Simulation summary

Li2UGeSe4 (space group P2/m) / r²SCAN / VB1–VB2 splitting in the spin channel of the VBM 0.32 eV
Eu4Ir (space group I41/amd) / r²SCAN / magnetic moment on the europium atom 6.82 μ_B / magnetic moment on the iridium atom -0.28 μ_B
Ba6Ru3O12Cl2 (space group P-3m1) / r²SCAN / elastic constant C11 110 GPa / elastic constant C12 37.2 GPa / elastic constant C13 33.3 GPa / elastic constant C33 110 GPa / elastic constant C44 13.0 GPa / elastic constant C14 1.5 GPa
Al4Si2Y3 (space group P-62m) / r²SCAN / volume per atom 19.8 Å³ per atom
BaCu2Zn3 (space group P6/mmm) / r²SCAN / hyperbolic bandwidth 0.00 eV / mean imaginary part of the interband dielectric function from 800 to 2500 nm 35
Cl6InPu2 (space group P-31m) / r2SCAN+rVV10 / magnetic moment on the plutonium atom 5.08 μ_B
Ge3HfRh3Sc2 (space group Amm2) / r²SCAN / average partial charge on scandium by Bader partitioning 1.60 e / average partial charge on hafnium by Bader partitioning 1.69 e / average partial charge on rhodium by Bader partitioning -0.90 e / average partial charge on germanium by Bader partitioning -0.73 e
cobalt tetrachloroaluminate (space group C2/c) / r2SCAN+U+rVV10 / K/μ 1.71 / longitudinal sound velocity 3.08 km s⁻¹ / transverse acoustic velocity 1.76 km s⁻¹ / average sound velocity 1.96 km s⁻¹ / Debye temperature 200 K / minimum lattice thermal conductivity 0.43 W/(m K)